DFT results

[r2SCAN] Sc4MgCu2Au in R-3m, No. 166: lightness in the CIE L*a*b* color space = 74, CIELAB a* = 0.00, b* value = 6, C* = 6
[r2SCAN] Fe4CoGe2 in R-3m, No. 166: lightness in the CIE L*a*b* color space = 79, CIELAB a* = -1, b* value = 5, C* = 5
[r2SCAN] YCu2B2C in I4/mmm, No. 139: lightness in the CIE L*a*b* color space = 69, CIELAB a* = 2, b* value = 1, C* = 2
[r2SCAN+rVV10] BaSrAu in P3m1, No. 156: lightness in the CIE L*a*b* color space = 85, CIELAB a* = 2, b* value = 3, C* = 3
[r2SCAN] ZrMn2 in R-3m, No. 166: lightness in the CIE L*a*b* color space = 79, CIELAB a* = 0.00, b* value = 4, C* = 4
[r2SCAN] HfZr4C4 in I4/m: lightness in the CIE L*a*b* color space = 73, CIELAB a* = -2, b* value = 4, C* = 4
[r2SCAN] LaYZn2Ga2 in P3m1, No. 156: lightness in the CIE L*a*b* color space = 78, CIELAB a* = 1, b* value = 4, C* = 4
[r2SCAN] Ca2IrAu3Ga4 in P-4m2, No. 115: lightness in the CIE L*a*b* color space = 84, CIELAB a* = -2, b* value = 9, C* = 9
[r2SCAN+rVV10] La6GeSb2S3 in C2/m, No. 12: lightness in the CIE L*a*b* color space = 62, CIELAB a* = -1, b* value = -3, C* = 3
[r2SCAN] YCu3 in Pmmn, No. 59: lightness in the CIE L*a*b* color space = 83, CIELAB a* = 2, b* value = 12, C* = 12
[r2SCAN] Hf3IrCu2 in P-3m1: lightness in the CIE L*a*b* color space = 78, CIELAB a* = 1, b* value = 13, C* = 13
[r2SCAN] Sc2Pd3Ag4 in C2/m: lightness in the CIE L*a*b* color space = 73, CIELAB a* = 1, b* value = -2, C* = 2
[r2SCAN] Cr2Mn3Ga in P4/mmm, No. 123: lightness in the CIE L*a*b* color space = 72, CIELAB a* = 4, b* value = 0.00, C* = 4
[r2SCAN] ScCoNiGa in F-43m, No. 216: lightness in the CIE L*a*b* color space = 77, CIELAB a* = -4, b* value = 7, C* = 8
[r2SCAN] Sc2Ni12P7 in P-6, No. 174: lightness in the CIE L*a*b* color space = 74, CIELAB a* = -1, b* value = 6, C* = 6
[r2SCAN] Sr2Pt3Sn in R-3m, No. 166: lightness in the CIE L*a*b* color space = 83, CIELAB a* = 0.00, b* value = 7, C* = 7
[r2SCAN] CaIrGe2 in Cmcm: lightness in the CIE L*a*b* color space = 72, CIELAB a* = -3, b* value = 3, C* = 4
[r2SCAN] La2AgZn16 in R3m, No. 160: lightness in the CIE L*a*b* color space = 85, CIELAB a* = -2, b* value = -1, C* = 2
[r2SCAN] NaPdH2 in P4/mmm, No. 123: lightness in the CIE L*a*b* color space = 81, CIELAB a* = -16, b* value = 19, C* = 25
[r2SCAN+rVV10] CuAuBi in P-3m1: lightness in the CIE L*a*b* color space = 88, CIELAB a* = 2, b* value = 4, C* = 5
[r2SCAN] Pt3Cu5 in C2/m, No. 12: lightness in the CIE L*a*b* color space = 82, CIELAB a* = 1, b* value = 4, C* = 4
[r2SCAN] LaPdAl6 in P4/mmm, No. 123: lightness in the CIE L*a*b* color space = 80, CIELAB a* = 1, b* value = 0.00, C* = 1
[r2SCAN] Ca5Pd2Ag2 in Cmce: lightness in the CIE L*a*b* color space = 80, CIELAB a* = 0.00, b* value = 5, C* = 5
[r2SCAN] MnFe15 in Pm-3m: lightness in the CIE L*a*b* color space = 79, CIELAB a* = 2, b* value = 3, C* = 4